Simulation summary

Compound & Symmetry & System & Theory & Remark & Surface energy σ [J m-2] \\
\hline
CuZr$_2$GeSi$_3$(010) surface & Cmcm & - & r2SCAN & - & 1.96 \\
Al$_2$La$_3$Ge$_2$(001) surface & Immm & - & r2SCAN & - & 0.62 \\
Y2ZnSi3 & Imm2 & (101) surface & r2SCAN & - & 1.18 \\
Ti$_4$GeSi$_7$(112) surface & I2$_1$2$_1$2$_1$ & - & r2SCAN & - & 1.76 \\
V$_6$GeP(221) surface & Pm$\bar{3}$ & - & r2SCAN & - & 2.56 \\
MnK$_2$O$_3$(101) surface & Cmcm & - & r2SCAN+U & - & 0.63 \\
AlTcFe$_2$(331) surface & Fm$\bar{3}$m & - & r2SCAN & - & 2.37 \\
BiAlMg$_{14}$(10$\bar{1}$0) surface & P$\bar{6}$m2 & - & LDA & - & 0.67 \\
AlY(100) surface & Pm$\bar{3}$m & - & r2SCAN & - & 1.44 \\
orthorhombic InLaO$_3$(121) surface & Pnma & - & r2SCAN & - & 1.16 \\
Ti4N & C2/m & (001) surface & r2SCAN & - & 2.53 \\
GaNiHf$_4$(332) surface & P4/mcc & - & r2SCAN & - & 2.03 \\
LiMnO$_4$·3H$_2$O(30$\bar{3}$1) surface & P6$_3$mc & spin polarization neglected & r2SCAN & may be polar & 0.23 \\
Pd2SeI2 & I41/amd & (103) surface & r2SCAN+rVV10 & - & 0.43 \\
NiMnSi$_2$(210) surface & P2$_1$ & - & r2SCAN & - & 1.73 \\
PbSb2O6-type CaSb2O6 & P-31m & (0001) surface & r2SCAN & - & 0.92 \\
orthorhombic ScLaO$_3$(101) surface & Pnma & - & r2SCAN & - & 1.42 \\
AlLuO$_3$ perovskite(120) surface & - & - & r2SCAN & - & 1.91 \\
ZrHf$_2$GeO$_8$(105) surface & I$\bar{4}$2m & - & r2SCAN+rVV10 & - & 1.88 \\
Ga$_{12}$AuY$_4$(111) surface & Im$\bar{3}$m & - & r2SCAN & - & 1.01 \\
Rb$_2$S$_3$(001) surface & Cmc2$_1$ & - & r2SCAN+rVV10 & may be polar & 0.42 \\
Zn$_6$Ni$_6$Ce(010) surface & Immm & spin polarization neglected & r2SCAN & - & 1.46 \\
Zn$_2$Si$_2$AsP$_3$(001) surface & C2 & - & r2SCAN & - & 1.01 \\
Pd$_6$HoLiO$_8$(211) surface & Pm$\bar{3}$ & - & r2SCAN+rVV10 & - & 1.67 \\